DFT results

* MgO [Fm-3m], N on O's site next to interstitial H, charge -1, spin 1/2, about Cs symmetry, nucleus: Mg with 1 H at 1.87 Å and 6 O at 2.07 to 2.19 Å, 1.87 Å from the atom with the most spin: HSE06 (remark: this charge is never the stable one) CQ(²⁵Mg) -1.74 MHz, ηQ 0.21, integrated spin magnetization in the atom's Voronoi volume -0.001 electrons, PAW-sphere s spin population of the atom -0.001 electrons, d-orbital spin population in the atom's PAW sphere 0.002 electrons